Within MS2, tetragonal SrFeCO2 [P4/mmm] ((110)-layered antiferromagnetic order) is found to have an electronic DOS in a window of about ±0.4 eV centered on the Fermi energy of 0.444 states/eV per atom and a highest spin moment of any atom of 1.123 μB.
Within DFT-LDA, B2 MgSc [Pm-3m] is found to have an electronic DOS in a window of about ±0.4 eV centered on the Fermi energy of 1.125 states/eV per atom.